Simulation summary

With derived from AMSET without the carriers' screening of phonons (r2SCAN's bands fitted to HSE06's, with spin-orbit coupling), and from the phonons' Boltzmann equation (r2SCAN+rVV10), we obtain for GaPSe₄ in P4̄2c, No. 112 an n-type zT_max at 900 K with κ_lat extrapolated from 300 K of 0.49.
Calculations on GeO in P2₁2₁2₁, No. 19 with derived from AMSET without the carriers' screening of phonons (r2SCAN's bands fitted to HSE06's, with spin-orbit coupling), and from the phonons' Boltzmann equation (r2SCAN) yield an n-type zT_max at 900 K with κ_lat extrapolated from 300 K of 0.38.
With derived from AMSET without the carriers' screening of phonons (r2SCAN's bands fitted to HSE06's, with spin-orbit coupling), and from the phonons' Boltzmann equation (r2SCAN), we obtain for Li₆LaAs₃ in R3̄m, No. 166 (temperature: 900, bands: hse06, carriers: electrons, doping: 19) an n-type zT_max at 900 K with κ_lat extrapolated from 300 K of 1.01.
Calculations on YCuZnAs₂ in P3m1, No. 156 (temperature: 300) with derived from AMSET without the carriers' screening of phonons (r2SCAN's bands fitted to HSE06's, with spin-orbit coupling), and from the phonons' Boltzmann equation (r2SCAN) yield an n-type zT_max at 900 K with κ_lat extrapolated from 300 K of 1.80.
With derived from AMSET without the carriers' screening of phonons (r2SCAN's bands fitted to HSE06's, with spin-orbit coupling), and from the phonons' Boltzmann equation (r2SCAN), we obtain for SiTe₂ in I4̄2d, No. 122 (temperature: 300) an n-type zT_max at 900 K with κ_lat extrapolated from 300 K of 0.95.
Calculations on NaCu3O2 in Ibam (temperature: 300) with derived from AMSET without the carriers' screening of phonons (r2SCAN's bands fitted to HSE06's, with spin-orbit coupling), and from the phonons' Boltzmann equation (r2SCAN+U) yield an n-type zT_max at 900 K with κ_lat extrapolated from 300 K of 0.56.
Calculations on Zr₁₀Co₉CuSn₂Bi₈ in P4̄, No. 81 (temperature: 300) with derived from AMSET without the carriers' screening of phonons (r2SCAN's bands fitted to HSE06's, with spin-orbit coupling), and from the phonons' Boltzmann equation (r2SCAN) yield an n-type zT_max at 900 K with κ_lat extrapolated from 300 K of 0.6.
Calculations on cinnabar (HgS) in P3121 (temperature: 300) with derived from AMSET without the carriers' screening of phonons (r2SCAN's bands fitted to HSE06's, with spin-orbit coupling), and from the phonons' Boltzmann equation (r2SCAN+rVV10) yield an n-type zT_max at 900 K with κ_lat extrapolated from 300 K of 0.93.